DFT results

## transition state for gas-phase abstraction from PtCl2(CO)2 by atomic hydrogen to give PtCl(CO)2 and HCl, doublet path
ωB97X-D3(BJ) results
breaking Pt–Cl bond length: 2.72 angstrom
Mayer bond order (MBO) of the Pt–Cl bond being broken: 0.36
H···Cl separation in the nascent bond: 1.74 angstrom
BO_Mayer(H–Cl) of the forming bond: 0.32

## reaction Si2* → 2 Si* on Si-terminated NbSi2(10-12)
RPBE//rev-vdW-DF2 results
remark: the saddle has no imaginary mode on a rigid slab
activation energy (E$_a$) relative to the adsorbed reactant state: 0.52 eV